Simulation summary

Compound	Case	Method	Remark	Nuclear quadrupole interaction constant C_Q(¹¹⁵In) [MHz]
InGaZnO₄ (amorphous, quench rate = 3 K/ps)	In atom (bonded to 5 O; to 4 O without the defect; 2.88 Å from the defect) at interstitial H (charge -1; as H on metal; nearest metals In at 1.8 Å, Ga at 2.7 Å, Zn at 2.9 Å, Ga at 2.9 Å and In at 2.9 Å)	HSE06 on r2SCAN geometries	such values missed their lab check, which had only other elements; a learned potential made the glass; usually not the lowest form at this charge; includes a lasting rearrangement of the glass	-344